DFT results

With optB88-vdW//rev-vdW-DF2, we obtain for the reaction Al(N(CH3)2)Br* → AlBr* + N(CH3)2* on Al/Sc-terminated Al3Sc(111) (remark: the same calculation in rev-vdW-DF2 missed its lab check; no saddle was found on the path) an energy barrier of the proposed pathway from the adsorbed reactant of 0.69 eV.
With optB88-vdW//rev-vdW-DF2, we obtain for *SiHCl → *SiH + *Cl on C54-TiSi2(111) (Si-terminated) (remark: the same calculation in rev-vdW-DF2 missed its lab check; no saddle, as the path falls straight to the products) an energy barrier of the proposed pathway from the adsorbed reactant of 0.55 eV.
Calculations on AlH2Cl(ads) → AlH2(ads) + Cl(ads) on the Mo(110) surface with RPBE//rev-vdW-DF2 (remark: no saddle, as the path falls straight to the products) yield an energy barrier of the proposed pathway from the adsorbed reactant of 0.31 eV and a barrier along the proposed path, relative to the gas-phase reactant of -2.26 eV.
With r2SCAN+rVV10//rev-vdW-DF2, we obtain for the reaction Al(CH3)2I* → Al(CH3)2* + I* on Al-terminated Al3Ti(110) (remark: the same calculation in rev-vdW-DF2 missed its lab check; an adsorbate has partly split; no saddle, as the path falls straight to the products; further bonds break past the saddle; the top lies below the separated reactants or products) an energy barrier of the proposed pathway from the adsorbed reactant of -0.11 eV.
With r2SCAN+rVV10//rev-vdW-DF2, we obtain for the reaction Ru(CH3C(O)CHC(CH2)O)(acac)(CO)2* → Ru(acac)(CO)2* + CH3C(O)CHC(CH2)O* on Ru(0001) precovered with 15.7 Si per nm² (1.59 nm² cell, acac: acetylacetonate) (remark: the same calculation in rev-vdW-DF2 missed its lab check on clean surfaces' barriers; an adsorbed state may be short-lived; the search may have missed a lower arrangement of the layer; the barrier may be far too high, as the top wasn't joined to the reactant; no saddle, as the path falls straight to the products; further bonds break past the saddle) an energy barrier of the proposed pathway from the adsorbed reactant of 0.24 eV.
Calculations on the reaction Ir(cyclo[CCH2CH2CHCHCH2CH2CH])(EtCp)* → Ir(EtCp)* + cyclo[CCH2CH2CHCHCH2CH2CH]* on Ir(111) with RPBE//rev-vdW-DF2 (remark: no saddle was found on the path) yield an energy barrier of the proposed pathway from the adsorbed reactant of 1.27 eV.
With rev-vdW-DF2, we obtain for the ligand dissociation step CpAl(N(CH3)2) → Al(N(CH3)2) + Cp on RhAl(110) (Al/Rh-terminated, all species adsorbed) (remark: this method missed its lab check; no saddle, and the path may rise further; the top lies below the separated reactants or products) an energy barrier of the proposed pathway from the adsorbed reactant of -0.01 eV.
Calculations on SiH2CH2CHCH2* -> SiHCH2CHCH2* + H* on RhSi(011) with the MnP structure, Si-terminated, in the b < a < c setting with RPBE//rev-vdW-DF2 (remark: no saddle was found on the path) yield an energy barrier of the proposed pathway from the adsorbed reactant of 0.42 eV.
With RPBE//rev-vdW-DF2, we obtain for the dissociation of adsorbed Co(CO)3 into adsorbed Co(CO)2 and CO on the Si-terminated CoSi2(111) surface (remark: no saddle, as the path falls straight to the products) an energy barrier of the proposed pathway from the adsorbed reactant of 0.33 eV.
Calculations on the reaction WO2I2* → WOI2* + O* on Si-terminated tetragonal WSi2(112) with optB88-vdW//rev-vdW-DF2 (remark: the same calculation in rev-vdW-DF2 missed its lab check; the surface itself rearranges; an earlier saddle may be higher; no saddle was found on the path) yield an energy barrier of the proposed pathway from the adsorbed reactant of 0.42 eV and a barrier along the proposed path, relative to the gas-phase reactant of -2.79 eV.
With rev-vdW-DF2, we obtain for the reaction AlH3(N(CH3)3)* → AlH3* + N(CH3)3* on Al-terminated RuAl(100) precovered with 1.9 tmm per nm² (1.07 nm² cell, tmm: trimethylenemethane) (remark: this method missed its lab check on clean surfaces' barriers; no saddle was found on the path) an energy barrier of the proposed pathway from the adsorbed reactant of 0.92 eV, a barrier along the proposed path, relative to the gas-phase reactant of -1.23 eV and an E_top − E_top(clean surface) for the proposed reaction path, both vs. gas phase of 0.13 eV.
With optB88-vdW//rev-vdW-DF2, we obtain for the dissociation of adsorbed Al(C2H5)2(CH3O) into adsorbed Al(C2H5)(CH3O) and C2H5 on the Al-terminated Al3Ta(110) surface (remark: the same calculation in rev-vdW-DF2 missed its lab check; an earlier saddle may be higher; no saddle, and the path may rise further; the top lies below the separated reactants or products) an energy barrier of the proposed pathway from the adsorbed reactant of -0.06 eV and a barrier along the proposed path, relative to the gas-phase reactant of -2.23 eV.